crystal	space group	expt.	theory	calculated E_g [eV]
copper(II) selenide	Pbca	-	hybrid DFT (HSE06)	0.87
rutile titanium dioxide	P42/mnm	band gap 3.0 eV (rutile, bulk)	hybrid DFT (HSE06)	3.38
cubic CaSiO3 perovskite	Pm-3m	-	DFT (PBEsol)	3.93
Li3Mg2NbO6	C2/m	-	hybrid DFT (HSE06)	5.25
HfW3Cl10	Pnnm	-	r2SCAN+rVV10	3.04
Y3Ga5O12 garnet	-	band gap 6.6 eV (garnet, 298 K)	r2SCANh	5.22
YAM	P21/c	-	HSEsol	5.98
BaCH4	Pnma	-	hybrid DFT (HSE06)	3.69